1. AlGa2P2Sb (space group P3m1, No. 156): DFT (LDA) (remark: without LO-TO splitting) highest Γ-point phonon frequency 406 1/cm
2. HfSSe (space group P-3m1, No. 164), pressurized to 4 GPa: rev-vdW-DF2 (remark: without LO-TO splitting) highest Γ-point phonon frequency 330 1/cm